DFT results

With GGA-PBEsol, we obtain for As$_{3}$BiMg$_{6}$ (space group Cm) an average distance from Bi to its 7 nearest neighbors of 2.953 Å and an average distance from As to its 7 nearest neighbors of 2.803 Å.